When an H atom in an interstitial position near the boundary between orthorhombic HfO$_{2}$(100) and amorphous SiO$_{2}$ (on the a-SiO$_{2}$ side, 1.9 Å from interface 1, bonds: 1 O at charge +1, 1 Si at charge -1) is calculated with HSE (remark: one site in one model; the H stays a proton, with its electrons on the stack's own atoms; this method missed its lab check), the isotropic Hf-177 hyperfine coupling constant of the atom with the largest spin density, charge state 0 is 377.8 MHz.